Crystal & Theory & Remark & Migration barrier (along [0001]) [eV] & Migration barrier (along [5-720]) [eV] & Migration barrier in the easiest direction minus the bulk's [eV] & Migration barrier in the easiest direction minus the bulk's, plus the segregation energy [eV] \\
\hline
diffusion of the N self-interstitial along the Σ13 (31-40) twin boundary in WC-type TaN & PBEsol & not checked against measurements & 1.84 & 6.76 & -0.38 & -5.54 \\